zinc telluride, uniaxially strained by +2.4% along [110]; CHGNet 0.3.0+D3(BJ) (machine-learned potential); strain energy: 0.758 meV atom⁻¹; uniaxial stress σ (positive in tension): 0.337 GPa
beta-beryllium oxide, uniaxially strained by -2% along [110]; PBEsol; strain energy: 3.025 meV atom⁻¹; uniaxial stress σ (positive in tension): -6.776 GPa
zinc oxide, +3.6% shear deformation between [1-100] and [11-20]; CHGNet 0.3.0 (machine-learned potential); strain energy: 1.595 meV atom⁻¹; τ: 1.141 GPa
strontium scandate [Ama2, No. 40], (010) biaxial strain, ε = +1%; r2SCAN+SOC; strain energy: 1.049 meV atom⁻¹; mean in-plane stress σ∥ (positive = tensile): 0.991 GPa
GaAuYMg [F-43m, No. 216], uniaxially strained by +2% along [110]; PBEsol; strain energy: 2.427 meV atom⁻¹; uniaxial stress σ (positive in tension): 1.837 GPa
epsilon-indium monoselenide [P-6m2, No. 187], (0001) biaxial strain, ε = +2.4%; rev-vdW-DF2; strain energy: 6.518 meV atom⁻¹; mean in-plane stress σ∥ (positive = tensile): 1.470 GPa
HgGa2S2Se2 [C2], +3% shear strain between [100] and [010]; PET-OMat-S (machine-learned potential); strain energy: 1.992 meV atom⁻¹; τ: 0.820 GPa
AlOsMn [P4/nmm, No. 129], uniaxially strained by +1% along [100]; PET-OMat-S (machine-learned potential); strain energy: 0.978 meV atom⁻¹; uniaxial stress σ (positive in tension): 2.389 GPa
Sr4SiGeO8 [F222, No. 22], +2.25% shear deformation between [100] and [001]; r2SCAN+SOC; strain energy: 0.660 meV atom⁻¹; τ: 0.606 GPa
NbFr2OF5 [I4mm, No. 107], uniaxially strained by -4.5% along [100]; PBEsol; strain energy: 1.927 meV atom⁻¹; uniaxial stress σ (positive in tension): -0.600 GPa
barium aluminate [Ama2, No. 40], (001) biaxial strain, ε = -1%; r2SCAN; strain energy: 1.876 meV atom⁻¹; mean in-plane stress σ∥ (positive = tensile): -2.050 GPa
Bi2OS2 [Ibam, No. 72], +4.5% shear deformation between [100] and [001]; PET-OMAD-S+D3(BJ) (machine-learned potential); strain energy: 3.468 meV atom⁻¹; τ: 1.225 GPa
wurtzite boron arsenide, +1% equibiaxial strain in (10-10), other strain components zero; GFN1-xTB (tight binding); strain energy: 3.270 meV atom⁻¹; mean in-plane stress σ∥ (positive = tensile): 3.922 GPa
AgPbSeF [P4/nmm], -1.5% biaxial strain in the (001) plane, other dimensions held; PBEsol; strain energy: 4.641 meV atom⁻¹; mean in-plane stress σ∥ (positive = tensile): -2.638 GPa
Ge2Si [P-3m1, No. 164], (0001) biaxial strain, ε = +0.75%; PBEsol; strain energy: 1.398 meV atom⁻¹; mean in-plane stress σ∥ (positive = tensile): 1.358 GPa
TiPdGe [F-43m], +1.5% biaxial strain in the (110) plane; vdW-DF-C09; strain energy: 4.837 meV atom⁻¹; mean in-plane stress σ∥ (positive = tensile): 3.172 GPa
HfCaNa2Te4 [P2/m, No. 10], (001) biaxial strain, ε = -2.4%; optB88-vdW; strain energy: 7.384 meV atom⁻¹; mean in-plane stress σ∥ (positive = tensile): -1.883 GPa
molybdenum diarsenide [C2/m, No. 12], uniaxially strained by +1.5% along [001]; MACE-MPA-0 (machine-learned potential); strain energy: 2.752 meV atom⁻¹; uniaxial stress σ (positive in tension): 3.426 GPa
skutterudite iridium triantimonide, -2.4% equibiaxial strain in (111), other strain components zero; SOGGA; strain energy: 25.41 meV atom⁻¹; mean in-plane stress σ∥ (positive = tensile): -7.258 GPa
zinc silicon nitride [I-42d, No. 122], (110) biaxial strain, ε = +3%; mBEEF; strain energy: 26.17 meV atom⁻¹; mean in-plane stress σ∥ (positive = tensile): 12.52 GPa
strontium stannate [Imma, No. 74], +0.75% shear deformation between [010] and [100]; vdW-DF-cx; strain energy: 0.081 meV atom⁻¹; τ: 0.240 GPa
Zn4CdS5 [R3m, No. 160], +1.8% shear deformation between [0001] and [11-20]; PBEsol; strain energy: 0.502 meV atom⁻¹; τ: 0.441 GPa
Al4GaN2P3 [I-4m2, No. 119], +1.6% equibiaxial strain in (001), other strain components zero; LDA; strain energy: 6.660 meV atom⁻¹; mean in-plane stress σ∥ (positive = tensile): 4.277 GPa
In2TaNbO8 [P2], +0.75% biaxial strain in the (010) plane; PBEsol; strain energy: 1.172 meV atom⁻¹; mean in-plane stress σ∥ (positive = tensile): 2.082 GPa